Calculated properties

## OH-on-Ga, H-on-As terminated GaAs(110) at one adsorbate per top atom, etch step *Ga + *OH + HCl(g) + H2O(g) → *Ga-Cl + H2O(g) + H2O(g) (HCl turning OH into H2O, with H2O as the proton's relay), surface unit cell of 1.35 nm²
HSE06-D3(BJ)//r2SCAN+rVV10 results
remark: not checked against measurements; a better way to the gas may need less; a higher saddle may lie on the way; a lower path may exist; the saddle covers only a later part of the step; the saddle may be that of another motion; the surface is metastable, as it has a lower form
overall barrier including desorption (largest rise from any state to a later one): 1.34 eV

## B diffusing outward at the Mo/Si-terminated (110) surface of MoSi2 in its tetragonal form, 1.9 B nm⁻², initial state: lowest-energy site 2.15–4.3 Å deep, final state: lowest-energy site ≤ 2.15 Å deep
BEEF-vdW on rescaled rev-vdW-DF2 geometries results
remark: not checked against measurements; a lower minimum on the inner side makes the barrier from there higher; the saddle leads to a state with a displaced host atom
Ea (overall, without ZPE): 1.18 eV

## α-Al2O3(0001) slab with a fluorinated surface holding 10.2 F per nm², ligand transfer F* + AlCl(CH3)2 → CH3* + AlFCl(CH3), which hands CH3 to a top Al atom (originally bonded to 2 O and 2 F; already with 2 CH3 in place of as many F), surface unit cell of 1.37 nm²
HSE06-D3(BJ)//r2SCAN+rVV10 results
remark: r2SCAN+rVV10 missed its lab check on barriers; a lower path may exist; other bonds change too; the barrier may be largely the molecule's release from another site; the product has a lower form; the starting surface has a lower form
overall barrier including desorption (largest rise from any state to a later one): 4.86 eV

## H penetration into Mo(100), H overlayer of areal density 10.1 nm⁻² (8 atoms per cell), most weakly held atom penetrating from its optimal site on the surface to its optimal site no more than 2.15 Å beneath it, remainder left adsorbed
BEEF-vdW on rescaled rev-vdW-DF2 geometries results
remark: not checked against measurements; the saddle leads to a state with another adatom moved
Ea (overall, without ZPE): 0.91 eV